Calculated properties

| Formula | Space group | Case | Functional | Remark | Result |
|---|---|---|---|---|---|
| Mo3Al | Pm-3n, #223 | Ru-on-Al substitution | RPBE on r2SCAN geometries | not checked against measurements | dissolution energy of Ru with elemental bulk Ru and Al as reference states 1.53 eV |
| Ti5Si3 | P6_3/mcm, #193 | Cr-on-Si substitution | RPBE on r2SCAN geometries | not checked against measurements | dissolution energy of Cr with elemental bulk Cr and Si as reference states 2.92 eV |
| TiAlN2 | I4_1/amd, #141 | one Cl atom captured by the Ti monovacancy, 6 N + 3 Ti + 1 Al around Cl, one Al displaced from its own site to a site of Ti, vacancy formation included, Cl reference Cl2(g), removed Ti reference pure Ti | PBEsol on rescaled r2SCAN geometries | not checked against measurements | energy of solution ΔE_sol (ZPE not included) 8.20 eV; E_sol incl. r2SCAN ZPE 8.25 eV |
| amorphous-phase In2O3 | - | one He atom, energetically preferred site in one glass model, centered 2.28 Å from the nearest atom of the unperturbed network, closest approach He–In at 2.36 Å | r2SCAN+rVV10 | not checked against measurements; a learned potential made the glass | solution energy E_sol (gas-phase reference, negative = bound) 0.45 eV; ΔZPE of dissolution 0.07 eV |